Calculated properties

Task: estimate the PBEsol result for CoNi2Si3 (No. 11).
Answer: N(E) within ~0.4 eV of EF 0.269 states/eV per atom